Computed values

* GaAs in F-43m, Cu_i at the Ga-terminated core of the Lomer dislocation, Burgers vector 1/2⟨110⟩, line along ⟨110⟩, glide plane (001), core structure: 5/7 ring, one defect per 16.0 Å of line: r2SCAN meta-GGA (remark: the crystal between the cell's cores is strongly sheared) distance from Cu to its nearest atom (at the core, charge +1) 2.38 Å, Löwdin charge of Cu (at the core, charge +1) 0.75 e, distance of its best site from the core's centre (charge +1) 1.1 Å, excess Voronoi volume of its best site in the clean core (charge +1) 8.5 %